Computed values

According to PBE, HfZrSi2S2 [Imma] has a mean interatomic distance between hafnium and its 9 nearest neighbouring atoms of 2.747 Å.